monoclinic La2IrGa2 [C2/m] by r2SCAN meta-GGA => mean atoms-in-molecules (AIM) basin volume for La 24.2 Å3, mean atoms-in-molecules (AIM) basin volume for Ir 27.6 Å3, mean atoms-in-molecules (AIM) basin volume for Ga 24.3 Å3